{"compound": "amorphous multicomponent oxide with In, Ga and Zn cations in a mole ratio of 1:4:1", "system": "O atom (bonded to 3 Ga; 2.68 Å from the defect) at an O vacancy (charge 0; the missing O was bonded to 2 Ga and 1 Zn; nearest metals Ga at 1.5 Å, Ga at 1.6 Å, Zn at 2.7 Å, Ga at 3.0 Å and Ga at 3.5 Å)", "method": "HSE06 on r²SCAN geometries", "remark": "such values missed their lab check; a learned potential made the glass", "C_Q(¹⁷O) [MHz]": 5.52}
{"compound": "hydrogen solute at the Σ11[11̄0](113) symmetrical tilt grain boundary in face-centered cubic silver", "system": "solute at its minimum-energy site, area per solute 0.70 nm²", "method": "r2SCAN", "distance from the H solute to the nearest Ag atom [Å]": 1.99, "Bader charge of solute H [e]": -0.21, "atomic volume of the H solute (Voronoi) [Å^3]": 10.5}
{"compound": "shorted FeCAP made of (001)-oriented Pca21 ZrO₂ and (111)-oriented, titanium-terminated TiN electrodes", "system": "8 cation planes thick, rock-salt TiN strained to fit the film, abrupt single-domain model, polarization counted from cubic fluorite, polarized from bottom to top, with one O moved from the film's outermost layer into the electrode at the bottom interface, one per 80 Å², neutral cell, planes counted from the interface that the polarization points away from", "method": "r²SCAN+rVV10", "remark": "not checked against measurements; an electrode reconstructed; the defect may be spread over several sites", "average cation Bader charge in cation layer 7 [e]": 2.64, "average cation Bader charge in cation layer 8 [e]": 1.90}
{"compound": "SiC", "space_group": "F4̄3m", "system": "Fe dopant on the Si sublattice at the C-core Lomer dislocation (pure edge), Burgers vector 1/2⟨110⟩, line along ⟨110⟩, glide plane (001), core structure: 5/7 ring, one defect per 12.3 Å of line", "method": "HSE06 on r²SCAN geometries", "remark": "not checked against measurements; the crystal between the cell's cores is strongly sheared", "lowest-formation-energy charge state in the dislocation core, EF at midgap [e]": -1, "thermodynamically stable defect charge state in bulk, midgap Fermi level [e]": -1, "charge transition level ε(+1/-1) at the dislocation core, relative to the bulk VBM [eV]": 0.67, "charge transition level ε(+2/+1) in the bulk, relative to the VBM [eV]": 0.12, "charge transition level ε(+1/0) in the bulk, relative to the VBM [eV]": 0.57, "charge transition level ε(0/-1) in the bulk, relative to the VBM [eV]": 0.97}
{"compound": "wurtzite GaN", "system": "zinc–beryllium defect pair (Zn_Ga–Be_Ga), charge -1, spin 1/2, about C1 symmetry, nucleus: N with 1 Be at 1.83 Å and 3 Ga at 1.94 to 1.95 Å, 2.82 Å from the atom with the most spin", "method": "HSE06", "integrated p spin density inside the atomic PAW sphere [electrons]": 0.053}
{"compound": "Si₀.₅Ge₀.₅(100)-(2×1):F (one F per dimer atom)", "system": "etch step F2(g) → F (on a further Si) + F (on the site's neighbour Ge and a further Ge), with the surface's Ge-Ge parted (the first reaction of F2 near the Si-Ge back bond of (*Ge)2(*GeF)SiF), at a site with one Si that starts bonded to F at 1.59, Ge at 2.38, Ge at 2.39 and Ge at 2.46 Å, 1.22 nm² cell", "method": "transition-state theory on r²SCAN+rVV10", "remark": "this method missed its lab check on barriers; another bond may react more easily; one random arrangement of the alloy", "log10 of the reaction rate per free site in s⁻¹ from the gas phase at 1 Torr and 250 °C": 4.5, "log10 of the reaction rate per free site in s⁻¹ from the gas phase at 1 Torr and 600 °C": 4.0}
{"compound": "amorphous Ga-Zn oxide (Ga:Zn = 1:5)", "system": "Zn atom (bonded to 4 O; 3.53 Å from the defect) at an O vacancy (charge +2; the missing O was bonded to 2 Ga and 1 Zn; nearest metals Ga at 1.9 Å, Zn at 2.2 Å, Zn at 3.3 Å, Zn at 3.5 Å and Zn at 3.5 Å)", "method": "LAK on r²SCAN geometries", "remark": "such values missed their lab check; a learned potential made the glass; includes a lasting rearrangement of the glass; the sign means little, as η is near 1", "⁶⁷Zn C_Q [MHz]": -22.1}
{"compound": "the gas-phase ion-pair formation e⁻ + TaCl(NMe2) → TaCl⁻ + NMe2⁺ (rearranged) + e⁻", "method": "B2GP-PLYP-D3(BJ)//ωB97X-D3(BJ)", "remark": "not checked against measurements; a ground state's spin is unsure", "0 K thermochemical threshold energy [eV]": 8.97}
{"compound": "hydroxylated, reconstructed SrO-terminated (001) surface of tetragonal SrTiO₃, with OH bridging two Sr and lattice OH, after replacing 6.6 OH per nm² by Br", "system": "reaction OH(surface) + HBr(g) → Br(surface) + H2O(g), A = 1.21 nm² per surface cell", "method": "HSE06//r²SCAN+rVV10", "remark": "not checked against measurements; a rebuilt layer, which a real surface needn't reach", "average ΔE of reaction over the coverage range from zero to the present coverage [eV]": -0.74, "ΔEr averaged over the coverage interval starting at 5.0 nm⁻² and ending at this coverage [eV]": -0.37}
{"compound": "diamond cubic Si", "space_group": "Fd-3m", "system": "Au on Si's site next to Te on Si's site, charge 0, spin 1/2, about Cs symmetry, nucleus: Si with 3 Si at 2.32 Å and 1 Au at 2.35 Å, 2.35 Å from the atom with the most spin", "method": "PBEsol on HSE06 geometries", "site spin magnetisation (Voronoi-cell integration) [electrons]": 0.019}
{"compound": "CH₃CH(CH₃)OH(ads) → CH₃C(CH₃)OH(ads) + H(ads) on Ru(0001) with 1.3 nm⁻² of preadsorbed 2,3-dimethylbutadiene", "system": "1.59 nm² cell, dmbd: 2,3-dimethylbutadiene", "method": "rev-vdW-DF2", "breaking C-H bond distance at the TS [Å]": 1.47, "magnitude of the TS imaginary frequency with the slab atoms held fixed [cm^-1]": 825, "net atomic Bader charges summed over the adsorbate in the transition state [e]": -0.12, "ΔE_ZPE‡ for the forward reaction [eV]": -0.17}
{"compound": "Ge(100)-(2×1):Br with one Br per dimer atom", "system": "etch step (*Ge)GeBr3 + HBr(g) → *GeH + GeBr4(g) (HBr breaking the last Ge-Ge back bond; once the site has reacted with 2 HBr), 1.28 nm² slab model", "method": "r²SCAN+rVV10", "remark": "includes the strain of a crowded layer", "zero-point energy term in the adsorption energy of the pre-reaction complex [eV]": 0.02}
{"compound": "W2N", "space_group": "I41/amd", "system": "Pd migration by the interstitial mechanism", "method": "RPBE on r²SCAN geometries", "remark": "not checked against measurements; the host's order may not be its lowest; a lower, disordered structure isn't counted", "in-plane migration barrier, (001) plane [eV]": 2.08, "migration energy for three-dimensional diffusion [eV]": 2.36, "solution energy at the highest saddle point, relative to bulk Pd [eV]": 7.14}
{"compound": "Al2SbAs", "space_group": "P-4m2", "system": "Ge on Al's site, an ordered alloy, with the pure elements as reservoirs", "method": "r²SCAN+rVV10 with HSE06 band edges", "remark": "not checked against measurements", "E_form (EF at midgap) [eV]": 1.15, "favoured charge state with the Fermi energy at the middle of the band gap [e]": 1}
{"compound": "amorphous multicomponent oxide with In, Ga and Zn cations in a mole ratio of 1:2:1", "system": "O atom (bonded to 2 In and 2 Zn; 2.84 Å from the defect) at interstitial H (charge +1; as a hydroxyl; nearest metals Zn at 2.3 Å, In at 2.4 Å, Ga at 2.6 Å, In at 2.6 Å and Ga at 2.8 Å)", "method": "r2SCAN", "remark": "such values missed their lab check; a learned potential made the glass", "C_Q(¹⁷O) [MHz]": -2.10, "electric field gradient asymmetry parameter": 0.73}
{"compound": "N on O's site with added H near the interface of amorphous Al2O3 on β-Ga2O3(-201)", "system": "3.3 Å into the β-Ga2O3 from interface 1", "method": "HISS", "remark": "one site in one model; includes a wider rearrangement of the stack; an unsure charge correction; the passivant doesn't stay bonded at the defect; not checked against measurements", "E_bind of H (isolated-atom reference, positive = stable against loss of the atom), same charge +5 with and without the atom [eV]": 4.43, "binding energy (positive if bound) relative to a free H atom (Fermi level at the VBM of β-Ga2O3) [eV]": 4.94}
{"compound": "a-InZnO (In:Zn = 2:1)", "system": "O atom (bonded to 3 In and 1 Zn; 2.79 Å from the defect) at an O vacancy holding two H (charge 0; as two H on metals; the missing O was bonded to 4 In; nearest metals In at 1.9 Å, In at 2.1 Å, In at 2.4 Å, In at 2.6 Å and In at 3.4 Å)", "method": "r2SCAN", "remark": "such values missed their lab check; a learned potential made the glass", "C_Q(¹⁷O) [MHz]": -2.45, "electric field gradient asymmetry parameter": 0.53}
{"compound": "amorphous In-Ga oxide (In:Ga = 1:2)", "system": "O atom (bonded to 2 In and 1 Ga; 3.03 Å from the defect) at an O vacancy (charge 0; the missing O was bonded to 2 In and 1 Ga; nearest metals In at 1.6 Å, Ga at 1.8 Å, In at 2.7 Å, Ga at 3.0 Å and Ga at 3.3 Å)", "method": "LAK on r²SCAN geometries", "remark": "such values missed their lab check; a learned potential made the glass", "C_Q(¹⁷O) [MHz]": 5.25}
{"compound": "amorphous Ga-Zn oxide (Ga:Zn = 5:1)", "system": "O atom (bonded to 2 Ga and 1 Zn; 1.75 Å from the defect) at interstitial H (charge -1; as a hydroxyl; nearest metals Ga at 2.3 Å, Ga at 2.6 Å, Ga at 2.7 Å, Zn at 3.0 Å and Ga at 3.2 Å)", "method": "r2SCAN", "remark": "not checked against measurements; a learned potential made the glass; metals trap two of the electrons; includes a lasting rearrangement of the glass; without the cell's charged background, about 0.2 eV higher per unit of positive charge; with the core hole its sign may differ", "initial-state ΔBE(O 1s) vs. the O mean in the defect-free film [eV]": -0.69, "O 1s binding energy shift in the initial-state approximation, relative to the same atom without the defect [eV]": -0.42}
{"compound": "clean monoclinic WO₃(001)", "system": "ordered monolayer of the phosphonic acid C11H23O3P (R-PO(OH)2 → RPO3H* + H*, R = undec-10-enyl, H* on a surface anion), 3.69 molecules/nm², 2 per cell", "method": "r²SCAN+rVV10 on rev-vdW-DF2 geometries", "remark": "this kind of calculation missed its lab check; such changes were mostly too negative; protons moved, so the layer isn't quite the equation's product", "work function change upon coating (vacuum level shift, no band bending) [eV]": -1.77}
{"compound": "a-GaZnO (Ga:Zn = 2:1)", "system": "O atom (bonded to 2 Ga and 2 Zn; to 2 Ga and 1 Zn without the defect; 2.59 Å from the defect) at an O vacancy (charge 0; the missing O was bonded to 2 Ga and 1 Zn; nearest metals Ga at 1.4 Å, Ga at 1.6 Å, Zn at 2.4 Å, Ga at 3.1 Å and Ga at 3.3 Å)", "method": "HSE06 on r²SCAN geometries", "remark": "such values missed their lab check; a learned potential made the glass", "C_Q(¹⁷O) [MHz]": -4.18}
{"compound": "amorphous multicomponent oxide with In, Ga and Zn cations in a mole ratio of 2:3:1", "system": "O atom (neighbours Ga at 1.81 Å (which has 4 O), Ga at 1.87 Å (4 O), Zn at 1.92 Å (4 O); 2.65 Å from the defect) at an O vacancy (charge 0; the missing O was bonded to 1 In, 2 Ga and 1 Zn; nearest metals In at 1.6 Å, Ga at 1.7 Å, Ga at 2.3 Å, Zn at 2.8 Å and Ga at 3.4 Å), 1 eV broadening applied, energy calibrant: measured ZnO peak", "method": "r²SCAN with half a core hole", "remark": "such values missed their lab check; a learned potential made the glass", "O K-edge absorption onset at a cross section of 0.25 Mb [eV]": 532.47, "centroid energy of the O K-edge absorption spectrum between 528 and 548 eV [eV]": 539.17, "O K-edge XAS peak position (1st of 3 peaks) [eV]": 536.7, "O K-edge absorption peak energy (2nd of 3 peaks) [eV]": 538.8, "O K-edge absorption peak energy (3rd of 3 peaks) [eV]": 544.7}
{"compound": "reconstructed amorphous SiO₂ with F", "system": "one impact of a neutral 25 eV Xe atom, perpendicular incidence, target point 0.1 Å from the highest Si, line 0.89 Å from F lying 0.8 Å above the top and 0.10 Å from Si lying 0.4 Å below the top, substrate at 0 K, snapshot at the projectile's force maximum", "method": "PBEsol on r²SCAN geometries", "remark": "not checked against measurements; one trajectory, not a mean; a learned potential made the glass", "potential energy with respect to the substrate at rest and the projectile at infinite separation [eV]": 10.14}
{"compound": "SiH₂I₂* → SiH₂I* + I* on Br-precovered, Si-terminated tetragonal WSi₂(112) (6.4 Br/nm²)", "system": "lateral cell area: 1.24 nm²", "method": "harmonic transition-state theory on optB88-vdW//rev-vdW-DF2", "remark": "the same calculation in rev-vdW-DF2 missed its lab check on clean surfaces' barriers; the surface itself rearranges; the layer rearranges into a higher form than its reference, and a lower one may exist; the layer has a lower arrangement that the search missed", "lg(k_rev/s⁻¹) at 300 °C, site-normalised, unit coverages": -1.3}
{"compound": "bare (110)-oriented NiAl surface", "system": "ordered monolayer of the thiol C8H18S (R-SH → RS* + ½ H2, R = octyl), 3.46 molecules/nm², 2 per cell", "method": "r²SCAN+rVV10 on rev-vdW-DF2 geometries", "remark": "not checked against measurements", "average reaction energy per adsorbate (uncoated surface and gas as reference, negative = favourable) [eV]": -1.87, "WF of the uncoated surface [eV]": 4.88}
{"compound": "Ru-substituting Ti at the [001] symmetric tilt Σ5 (210) grain boundary in CsCl-type RuAl", "system": "A = 1.19 nm² per solute", "method": "RPBE", "remark": "not checked against measurements", "solute-induced change in the work of separation per solute atom in the Rice-Wang model, lowest-energy site on either fracture surface (negative = embrittling) [eV]": -0.42}
{"compound": "monoclinic HfO2", "space_group": "P21/c", "system": "S on O's site next to Y on Hf's site, in its lowest form at each charge", "method": "HSE06", "remark": "not checked against measurements", "formation energy change ΔE_form at the VBM for defect charge -1 and a -1.5% hydrostatic change in cell volume [meV]": 189, "formation energy change ΔE_form at the VBM for defect charge -1 and a +1.5% hydrostatic change in cell volume [meV]": -196, "ΔE_form (-2% biaxial strain, (001) plane, q = -1, EF at VBM) [meV]": 947, "ΔE_form (+2% biaxial strain, (001) plane, q = -1, EF at VBM) [meV]": -821, "change in defect formation energy at -1% strain under uniaxial stress along [100], charge state -1, Fermi level at the VBM [meV]": 76, "change in defect formation energy at +1% strain under uniaxial stress along [100], charge state -1, Fermi level at the VBM [meV]": -86}
{"compound": "gas-phase reaction SiH₂Cl₂ + CH₃C(O)OH → SiH₂ClOC(CH₃)(O) + HCl", "method": "ωB97M-V//ωB97X-D3(BJ)", "ΔrH(298 K) [kJ mol⁻¹]": 0.4, "ΔrG(100 °C, 1 bar) [kJ mol⁻¹]": 8.4, "ΔrG(200 °C, 1 bar) [kJ mol⁻¹]": 10.7, "ΔrG(300 °C, 1 bar) [kJ mol⁻¹]": 12.8, "ΔrG(400 °C, 1 bar) [kJ mol⁻¹]": 14.8}
{"compound": "wurtzite ZnO", "space_group": "P63mc", "system": "Bi on Zn's site, charge +2, spin 1/2, about C3v symmetry, nucleus: O with 3 Zn at 2.06 to 2.07 Å and 1 Bi at 2.11 Å, 3.38 Å from the atom with the most spin", "method": "HSE06", "integrated p spin density inside the atomic PAW sphere [electrons]": 0.142}
{"compound": "aqueous cleavage of the Si-O bond of Si(OH)3-OPO(OH)2 (a cluster model of phosphosilicate glass) by F⁻ with NH4⁺", "system": "3 more waters included explicitly, 1 mol dm⁻³ etchant with its components already associated, proceeds associatively", "method": "ωB97M-V/SMD//B3LYP-D4", "remark": "this method missed its lab check", "complexation free energy at 25 °C (reactant complex minus separated reactants) [kJ mol⁻¹]": -28.1, "Gibbs energy of activation Δ‡G for TS1 measured from the isolated reactants (formation of the Si-F bond, 25 °C) [kJ mol⁻¹]": 4.0, "G(adduct intermediate) − G(separated reactants) at 25 °C [kJ mol⁻¹]": -36.4, "Gibbs free energy of TS2 (Si–O bond cleavage) relative to the separated reactants at 25 °C [kJ mol⁻¹]": -26.2, "free energy of the product complex with respect to the isolated reactants at 25 °C [kJ mol⁻¹]": -44.3}
{"compound": "RhSi", "space_group": "Pnma", "system": "antimony diffusion by exchange with a vacancy, Si-substitutional, in a pair with V_Si, axes chosen so that c > a > b", "method": "r2SCAN", "remark": "this method missed its lab check", "activation energy of diffusion at a fixed vacancy concentration [eV]": 1.13}
{"compound": "m-HfO₂(1̄11) fluorinated to 18.3 F per nm²", "system": "reaction Hf* + 4 F* + THF(g) → Hf vacancy + HfF4(THF)(g) at a top Hf atom (originally bonded to 6 F; already out on the surface, 6.3 Å from its lattice site), rebuilt surface structure, A_cell = 1.31 nm²", "method": "r²SCAN+rVV10", "remark": "not checked against measurements; the surface has many rebuilt forms, and lower ones may exist; the surface is metastable, as it has a lower form", "overall ΔE per removed atom [eV]": 1.49}